DFT results

HSE06 predicts that neutral Oᵢ in ordered CsI₀.₇₅Br₀.₂₅ [Im-3m, no. 229] (32 atoms/cell) has a theoretical widest band gap in the vicinity of the Fermi level of 4.073 eV and a theoretical gap between the highest occupied and lowest unoccupied levels of 4.073 eV.
vdW-DF-C09 predicts that Mg substituting for Sc in Sc2InAl2N5 [R-3m] (25% Mg) (remark: doubtful) has a theoretical widest band gap in the vicinity of the Fermi level of 1.171 eV.
rSCAN predicts that Cl substituting for Se in HgZnSSe [R3m] (25% Cl) has a theoretical widest band gap in the vicinity of the Fermi level of 0.424 eV and a theoretical gap between the highest occupied and lowest unoccupied levels of 0.000 eV.
PBE+D3(BJ) predicts that P(Te) (next to 3 Bi and 3 S) in BiSbSTe₂ [R3m, no. 160] (+1% biaxial strain in the (0001) plane, 1/14 doping) has a theoretical widest band gap in the vicinity of the Fermi level of 0.332 eV and a theoretical gap between the highest occupied and lowest unoccupied levels of 0.000 eV.
HSE06 gives In(Hg) in AgCuHgI₄ [P222, no. 16] (1 of 4 replaced) a theoretical widest band gap in the vicinity of the Fermi level of 0.962 eV, a theoretical gap between the highest occupied and lowest unoccupied levels of 0.223 eV, a net spin magnetic moment per cell of 1 Bohr magnetons and a maximum spin magnetic moment on a single atom of 0.237 Bohr magnetons.
HSE03 predicts that In₃Ga₃PAs₅ [P3m1, no. 156] has a theoretical widest band gap in the vicinity of the Fermi level of 0.271 eV and a theoretical gap between the highest occupied and lowest unoccupied levels of 0.271 eV.
HSE06@PBE predicts that neutral v(N) (site 2 of 8) in ordered Si₁.₅Ge₁.₅N₄ [Pm, no. 6] (28 atoms/cell) has a theoretical widest band gap in the vicinity of the Fermi level of 2.077 eV, a theoretical gap between the highest occupied and lowest unoccupied levels of 1.317 eV, a net spin magnetic moment per cell of 1 Bohr magnetons and a maximum spin magnetic moment on a single atom of 0.207 Bohr magnetons.
LDA gives ZrO2 [P42/nmc] a theoretical widest band gap in the vicinity of the Fermi level of 3.977 eV and a theoretical gap between the highest occupied and lowest unoccupied levels of 3.977 eV. In experiments on it, the band gap is 5.8 eV (tetragonal).